First-principles data

According to DFT-r2SCAN, an O atom (bonded to 1 Ga and 2 Zn; 3.02 Å from the defect) at interstitial H (charge +1; as a hydroxyl; nearest metals Zn at 2.4 Å, Zn at 2.5 Å, Ga at 2.6 Å, In at 2.8 Å and Zn at 2.8 Å) in InGaZnO₄ quenched into the amorphous state at 270 K ps⁻¹ (remark: such values missed their lab check; a learned potential made the glass; includes a lasting rearrangement of the glass) has a ¹⁷O quadrupolar coupling constant C_Q of 5.53 MHz and an asymmetry parameter of the nuclear quadrupole interaction of 0.31.